Simulation summary

## amorphous InGaZnO4 surface with an OH density of 6.9 nm⁻², reaction O-GaMe2* + H2O → O-GaMe(OH)* + CH4 (co-reactant's ligand exchange; following O-H* + GaMe3 → O-GaMe2* + CH4; the grafted Ga is bonded to two O of the surface), slab model with a 1.16 nm² lateral cell
ωB97M-V//r2SCAN+rVV10 results
remark: r2SCAN+rVV10 missed its lab check on barriers; a lower path may exist; one patch of a glass that a learned potential made; other bonds change too; the barrier may be largely the molecule's release from another site
barrier height referenced to the adsorbed state: 1.61 eV
ΔETS with reactants at infinite separation as reference: 0.66 eV
barrier for the back reaction of the adsorbed products: 1.66 eV